{"formula": "orthorhombic Sn2MnSbO8", "sg": "Cmmm, No. 65", "case": "neutral vacancy on the Sn sublattice, 24-atom simulation cell, with respect to the elemental phases", "xc": "BLYP", "remark": "doubtful: it includes the strain energy of another functional's geometry", "E_f [eV]": 4.61}
{"formula": "Hf3Au2CuAl3", "sg": "P31m", "case": "neutral Al-on-Hf antisite, 27-atom cell, from the pure elements", "xc": "DFT (LDA)", "remark": "doubtful: it includes the strain energy of another functional's geometry", "E_f [eV]": 0.93}
{"formula": "hexagonal Al3Co2Ti3", "sg": "P-62m, No. 189", "case": "neutral Ti-on-Co antisite, 24-atom simulation cell, with respect to the elemental phases", "xc": "DFT (r2SCAN)", "E_f [eV]": 2.30}
{"formula": "hexagonal ordered Cs2.5K0.5Bi", "sg": "P-6m2, No. 187", "case": "neutral vacancy on the K sublattice, 32-atom simulation cell, with respect to the elemental phases", "xc": "PET-OMAD-S (machine-learned potential)", "E_f [eV]": 0.84}
{"formula": "SiS", "case": "neutral Si vacancy in a sheet, 48-atom cell, Si-rich", "xc": "MACE-MPA-0 (machine-learned potential)", "E_f [eV]": 1.66}
{"formula": "tetragonal BiSn2Ba5", "sg": "I4/mcm, No. 140", "case": "neutral vacancy on the Bi sublattice, 32-atom simulation cell, with respect to the elemental phases", "xc": "DFT (PBEsol)", "E_f [eV]": 3.14}
{"formula": "rhombohedral MoTi3C4", "sg": "R-3m, No. 166", "case": "neutral vacancy on the C sublattice (next to 6 Ti), 32-atom simulation cell, with respect to the elemental phases", "xc": "DFT (r2SCAN)", "E_f [eV]": 1.20}
{"formula": "tetragonal AuRhNb", "sg": "I4mm, No. 107", "case": "neutral Rh-on-Au antisite, 27-atom simulation cell, with respect to the elemental phases", "xc": "DFT (PBEsol)", "E_f [eV]": -0.13}
{"formula": "HfTe5 (hafnium pentatelluride)", "case": "neutral vacancy on the Te sublattice (site 2 of 5) in a sheet, Hf-rich limit, 30-atom supercell", "xc": "DFT (PBEsol)", "E_f [eV]": 0.11}
{"formula": "rhombohedral ordered Sn0.125Ge0.875", "sg": "R3, No. 146", "case": "neutral vacancy on the Ge sublattice (site 2 of 3), Ge-rich limit, 32-atom supercell", "xc": "hybrid DFT (HSE06)", "remark": "doubtful: it includes the strain energy of another functional's geometry", "E_f [eV]": 1.40}
{"formula": "rhombohedral ordered Sn0.125Ge0.75Si0.125", "sg": "R3, No. 146", "case": "neutral vacancy on the Sn sublattice, 32-atom simulation cell, with respect to the elemental phases", "xc": "MS-B86bl", "remark": "doubtful: it includes the strain energy of another functional's geometry", "E_f [eV]": 1.67}
{"formula": "Mo3Si4", "sg": "I4/mmm", "case": "neutral Mo vacancy (10-fold site), 35-atom cell, Si-rich", "xc": "DFT (r2SCAN)", "E_f [eV]": 3.31}